Computed values

BaLaSe₂ (space group No. 166) | r²SCAN+rVV10 | unscreened plasma energy of the conduction electrons: 3.91 eV | lowest bulk plasmon energy: 1.56 eV | transparency window width above the plasmon energy: 0.00 eV | fraction of incident sunlight absorbed by an opaque specimen: 62 % | VLT (10 nm film): 86 % | width of the hyperbolic frequency range: 0.00 eV
MgRhAuIn (space group P4mm) | r²SCAN | unscreened plasma energy of the conduction electrons: 5.91 eV | lowest bare plasma energy over all polarisations: 5.55 eV | lowest bulk plasmon energy: 13.00 eV | plasmonic figure of merit −ε′/ε″ at 633 nm: 0.91 | fraction of incident sunlight absorbed by an opaque specimen: 33 % | VLT (10 nm film): 39 %
SrPdCuAs₂ (space group No. 129) | r²SCAN | unscreened plasma energy of the conduction electrons: 4.13 eV | lowest bare plasma energy over all polarisations: 3.46 eV | lowest bulk plasmon energy: 14.61 eV | plasmonic figure of merit −ε′/ε″ at 633 nm: 0.62 | fraction of incident sunlight absorbed by an opaque specimen: 39 % | VLT (10 nm film): 55 %
LaRhPdGe₂ (space group No. 129) | r²SCAN | unscreened plasma energy of the conduction electrons: 4.08 eV | lowest bare plasma energy over all polarisations: 2.06 eV | lowest bulk plasmon energy: 13.62 eV | plasmonic figure of merit −ε′/ε″ at 633 nm: 0.11 | fraction of incident sunlight absorbed by an opaque specimen: 43 % | VLT (10 nm film): 31 %
NbWRh₆ (space group No. 187) | r²SCAN | unscreened plasma energy of the conduction electrons: 4.86 eV | lowest bare plasma energy over all polarisations: 4.75 eV | lowest bulk plasmon energy: 10.27 eV | fraction of incident sunlight absorbed by an opaque specimen: 37 % | VLT (10 nm film): 8 % | width of the hyperbolic frequency range: 0.00 eV
V₆AuGa (space group No. 200) | r²SCAN | unscreened plasma energy of the conduction electrons: 2.07 eV | lowest bulk plasmon energy: 17.39 eV | fraction of incident sunlight absorbed by an opaque specimen: 38 % | VLT (10 nm film): 16 % | average interband ε₂ between 800 and 2500 nm: 49
SrCu₄Zn₄ (space group No. 87) | r²SCAN | unscreened plasma energy of the conduction electrons: 5.49 eV | lowest bare plasma energy over all polarisations: 5.07 eV | lowest bulk plasmon energy: 11.02 eV | plasmonic figure of merit −ε′/ε″ at 633 nm: 1.4 | fraction of incident sunlight absorbed by an opaque specimen: 26 % | VLT (10 nm film): 38 %
TiMnGa (space group No. 194) | r²SCAN | unscreened plasma energy of the conduction electrons: 3.77 eV | lowest bare plasma energy over all polarisations: 3.20 eV | lowest bulk plasmon energy: 16.31 eV | fraction of incident sunlight absorbed by an opaque specimen: 46 % | VLT (10 nm film): 24 % | width of the hyperbolic frequency range: 0.00 eV
Ti₂Ni₂PtCuAl₂ (space group No. 115) | r²SCAN | unscreened plasma energy of the conduction electrons: 3.82 eV | lowest bare plasma energy over all polarisations: 3.72 eV | lowest bulk plasmon energy: 16.22 eV | fraction of incident sunlight absorbed by an opaque specimen: 47 % | VLT (10 nm film): 27 % | width of the hyperbolic frequency range: 0.00 eV
LaCu₆Al₅ (space group No. 70) | r²SCAN | unscreened plasma energy of the conduction electrons: 3.58 eV | lowest bare plasma energy over all polarisations: 3.23 eV | lowest bulk plasmon energy: 14.82 eV | plasmonic figure of merit −ε′/ε″ at 633 nm: 0.11 | fraction of incident sunlight absorbed by an opaque specimen: 38 % | VLT (10 nm film): 16 %
CrRh₃ (space group No. 221) | r²SCAN | unscreened plasma energy of the conduction electrons: 6.70 eV | lowest bulk plasmon energy: 9.48 eV | plasmonic figure of merit −ε′/ε″ at 633 nm: 0.90 | fraction of incident sunlight absorbed by an opaque specimen: 22 % | VLT (10 nm film): 15 % | average interband ε₂ between 800 and 2500 nm: 78
UIrPt4 (space group F-43m) | r²SCAN | unscreened plasma energy of the conduction electrons: 3.35 eV | plasmonic figure of merit −ε′/ε″ at 633 nm: 0.16 | fraction of incident sunlight absorbed by an opaque specimen: 33 % | VLT (10 nm film): 14 % | average interband ε₂ between 800 and 2500 nm: 69